DFT results

MgZnO2 (space group #26), rhenium incorporated on the zinc sublattice (Re_Zn), atomically ordered alloy | DD-RSH-CAM | ZPL energy for hole capture by the +2 charge state: 3.36 eV | lattice relaxation energy for hole capture by the +2 charge state: 1.08 eV | mean energy of the phonons coupled to hole capture by a centre of charge +2: 76 meV | lower-bound estimate of the Huang–Rhys parameter S for hole trapping in charge state +2: 14.2 | classical hole capture barrier from the configuration coordinate diagram (initial charge +2): 1.20 eV | vertical emission energy for radiative hole capture by the +2 state: 2.28 eV